r²SCAN+rVV10 run on Cm(H2PO2)3·H2O [P-1] finished: Cm local moment m_Cm = 6.47 Bohr magnetons
r²SCAN+U run on CoAl4B2O10 [P21/c] finished: cobalt site moment = 2.56 Bohr magnetons
r²SCAN+rVV10 run on GaNiTe2 [I-42d] finished: nickel site moment = 0.37 Bohr magnetons
r²SCAN run on AlCrMnV [F-43m] finished: vanadium site moment = -1.59 Bohr magnetons, chromium site moment = 2.22 Bohr magnetons, manganese site moment = 2.53 Bohr magnetons, aluminum site moment = -0.04 Bohr magnetons
r²SCAN+U+rVV10 run on Br5CuRb3 [I422] finished: copper site moment = 0.51 Bohr magnetons
r²SCAN+U run on CaCu3Ga2O12Sb2 [Pn-3] finished: copper site moment = 0.70 Bohr magnetons, oxygen site moment = 0.07 Bohr magnetons
r²SCAN+U+rVV10 run on Cl9Cu2K3Pu [C2/m] finished: copper site moment = -0.20 Bohr magnetons, plutonium site moment = 4.34 Bohr magnetons
r²SCAN+rVV10 run on La2NiBeI [P-6m2] finished: nickel site moment = 0.08 Bohr magnetons
r²SCAN+rVV10 run on Br6MgNpRb [P-31c] finished: neptunium site moment = 3.76 Bohr magnetons
r²SCAN run on EuNaO4P [Cmcm] finished: europium site moment = 6.75 Bohr magnetons
r²SCAN+rVV10 run on Eu2Se3Tl [Immm] finished: europium site moment = 6.63 Bohr magnetons
r²SCAN+U+rVV10 run on Br8CrNa3Tl3 [C2/m] finished: chromium site moment = 3.61 Bohr magnetons